DFT results

| compound | space group | system | functional | remark | result |
|---|---|---|---|---|---|
| Si0.5Ge0.5(100)-2×1 surface with one hydrogen atom bonded to each end of every dimer | - | SiHCl3 adsorbed, 1.22 nm² slab cell, gas phase at 10 Pa | transition-state theory on rev-vdW-DF2//r²SCAN+rVV10 | not checked against measurements; one random arrangement of the alloy | common logarithm of the fraction of sites occupied by the intact molecule at equilibrium at 250 °C, disregarding reactions -9.7 |
| β-Si3N4(0001) (NH2: 6.0 nm⁻², NH: 6.0 nm⁻²) | - | band of the rock of CH3 bonded to N (mixed with the antisymmetric deformation of CH3 bonded to N; the highest in wavenumber of 4 such; one mode per cell) at the reacting site after the step N-H* + SiMe2(NMe2)2 → N-SiMe2(NMe2)* + HNMe2, computational cell 1.5 nm² in area | GGA-PBEsol | such values missed their lab check in r2SCAN+rVV10; the product may have lower forms | ν̃_harm 1248 1/cm |
| reaction Ti(N(CH3)2)(NH2)* → Ti(N(CH3)2)(NH)* + H* on N/Ti-terminated TiN(100) | - | - | harmonic transition-state theory on rev-vdW-DF2 | this method missed its lab check on barriers; the barrier may be too low, as DFT didn't follow the whole path | log₁₀ of the forward rate constant kf (s⁻¹) at 200 °C 5.7; log₁₀ of the forward rate constant kf (s⁻¹) at 300 °C 6.9; log₁₀ of the forward rate constant kf (s⁻¹) at 400 °C 7.8; lg(k_rev/s⁻¹) at 300 °C, site-normalised, unit coverages 11.5 |
| MgO | Fm-3m | recoiling O atom, bonded to 6 Mg, 184-atom cell at 0 K, kicked about 3° off [211], 33° from pointing at a bonded neighbour, on a line that passes 1.1 Å from the Mg atom 1.8 Å ahead, one trajectory after a recoil of 74 eV | r²SCAN molecular dynamics | the pseudopotentials are a few % off in the closest collision | t(E_pot,max) 54.3 fs; PKA displacement magnitude Δr at maximum E_pot 5.45 Å; minimum Mg–Mg pair separation r_min attained in the simulation box 1.31 Å; d_min(Mg–O) reached in the cell 1.08 Å; minimum O–O pair separation r_min attained in the simulation box 1.33 Å |
| Ta_Zr point defect in suspended monolayer 1T-ZrS2 | - | - | r²SCAN+rVV10 | such values missed their lab check | transition level ε(-/2-) measured from the VBM 1.97 eV; transition level ε(-/2-) measured down from the CBM -0.44 eV; vacuum-aligned ε(-1/-2) -4.83 eV |
| C14 Laves phase Na2Ba | P6_3/mmc | r2SCAN-optimized geometry | LAK | a lower, magnetic state may exist | a-axis ρ₀λ figure of merit in the constant-mean-free-path approximation 32.1 ×10⁻¹⁶ Ω m²; c-axis ρ₀λ figure of merit in the constant-mean-free-path approximation 58.3 ×10⁻¹⁶ Ω m²; ρλ (constant λ, from direction-averaged σ) 37.8 ×10⁻¹⁶ Ω m² |
| pair of identically oriented InSe monolayers stacked as AbbA BccB | - | site order: bottom to top, uppercase = anion | r²SCAN+rVV10 | - | interlayer gap Δz between the interfacial atomic planes 3.121 Å; frequency of the shearing vibration between rigid layers 12.7 1/cm; rigid-layer breathing mode frequency 22.9 1/cm |
| gas-phase dissociative ionization e⁻ + SnCl3(OiPr) → SnCl2(OiPr)⁺ + Cl + 2 e⁻ | - | - | B2GP-PLYP-D3(BJ)//ωB97X-D3(BJ) | not checked against measurements | thermodynamic threshold energy at 0 K 11.59 eV |
| Zr-substituted wurtzite Al0.75Sc0.25N (cation-site fraction 6.25%) with compensating cation vacancies (cation-site fraction 2.08%) | - | fully relaxed, one Al32Sc12Zr3N48 SQS, uniform switching through the layered hexagonal (P6_3/mmc) structure | DFT-LDA | not checked against measurements | energy barrier to polarisation reversal, ΔEb 53.2 meV per formula unit; energy difference between the reversed and initial states at fixed dopant positions 9.6 meV per formula unit; ferroelectric polarization Ps along c, half of the total reversal 2P_s 99.3 μC/cm² |
| the aqueous cleavage of the Ge-Si bond of GeH3-SiH3 (a cluster model of SiGe) by HF2⁻ | - | 3 further explicit waters, etchant at 1 mol/L, direct path with no adduct | r²SCAN-D4/SMD//B3LYP-D4 | this method missed its lab check; the change with temperature is unreliable; ωB97M-V's barriers for Ge and SiGe are far above those from measured etch rates | log10(k_Eyring/s⁻¹) per bond at 80 °C with 1 mol/L etchant -11.9 |
| gas-phase dissociative electron attachment e⁻ + V(NMe2) → V⁻ + NMe2 | - | - | PBE0-D3(BJ)//ωB97X-D3(BJ) | not checked against measurements | thermodynamic threshold energy at 0 K 2.51 eV |
| (100)-oriented orthorhombic HfO2 on amorphous SiO2 | - | O atom (bonded to 3 Hf at 2.04 to 2.19 Å; 1.8 Å into the orthorhombic HfO2 from the interface) in a stack | HSE | one small model of the interface | ground-state intrinsic atomic orbital (IAO) charge on the oxygen atom -0.79 e |
| In-Ga-Zn oxide (amorphous, 2:3:1 metal atomic ratio) | - | Ga atom (bonded to 4 O; 3.46 Å from the defect) at an O vacancy (charge +2; the missing O was bonded to 1 In, 1 Ga and 1 Zn; nearest metals In at 2.8 Å, Zn at 2.9 Å, Ga at 3.1 Å, In at 3.3 Å and Ga at 3.5 Å) | r²SCAN | not checked against measurements; a learned potential made the glass; includes a lasting rearrangement of the glass; without the cell's charged background, about 0.2 eV higher per unit of positive charge; with the core hole its sign may differ | Ga 1s binding energy shift in the initial-state approximation, relative to the Ga mean in the pristine film -0.40 eV; defect-induced initial-state shift in the Ga 1s binding energy of the same atom 0.16 eV |
| layered hexagonal phase of Al0.75Sc0.25N with an yttrium cation fraction of 16.7%, constrained to stay flat | - | film constrained in plane to the (0001) net of the wurtzite phase, equibiaxial strain +2%, alloy modeled by one Al28Sc12Y8N48 SQS | r²SCAN | not checked against measurements | energy relative to the wurtzite film 149.5 meV per formula unit |
| clean (10-10) face of ZnO in the wurtzite structure | - | etch step *Zn + *OH + HF(g) → *Zn-F + H2O(g) (HF turning OH into H2O; once the site has reacted with 1 HF), simulation box with 1.34 nm² in-plane area | r²SCAN+rVV10 | - | outward dipole difference per cell, μ_final − μ_initial, between the surfaces after and before the step, with any gaseous product desorbed 0.00 e Å |
| Ru(PF3)5* → Ru(PF3)4* + PF3* on Ru(0001) precovered with 3.8 N atoms/nm² | - | slab area 1.59 × 10⁻¹⁴ cm² per cell | RPBE//rev-vdW-DF2 | the barrier may be too high, as the path starts above the reactants' lowest state; the clean surface's cell may differ in width; the clean surface's value is doubtful; further bonds break past the saddle | difference in gas-referenced transition-state energy between the covered and clean surfaces (covered − clean) 1.03 eV |